First-principles data

clean Mo(110), reaction MoO2Cl2 → MoO2Cl* + Cl* at a full inhibitor layer of hexanethiol (bound by HexSH → C6H13S* + ½ H2; 5.9 per nm²), less one molecule per cell,, 1.54 nm² periodic slab model | optB88-vdW//r²SCAN+rVV10 (remark: not checked against measurements; the inhibitors move aside, over an unknown barrier; the reference layer relaxed to a lower form) | final-state energy with products adsorbed, relative to reactants at infinite separation -2.91 eV
bare TiC(100) surface, reaction [C4H9S]* + Hf(NMe2)4 → NMe2* + [C4H9S]Hf(NMe2)3 (Hf(NMe2)4 = tetrakis(dimethylamido)hafnium) at a full inhibitor layer of butanethiol (bound by BuSH → C4H9S* + H*; 2.5 per nm²), less one molecule per cell,, lateral cell area 1.21 nm², under 10 Pa of gas | transition-state theory on r²SCAN+rVV10 (remark: not checked against measurements; crowded by its periodic images; from a constrained structure, not a true saddle; the separated products may be too high; with estimated vibrations) | log10(net TOF / s⁻¹) at 150 °C, without competing reactions -13.5 | log10(net TOF / s⁻¹) at 250 °C, without competing reactions -6.9 | log10(net TOF / s⁻¹) at 350 °C, without competing reactions -4.0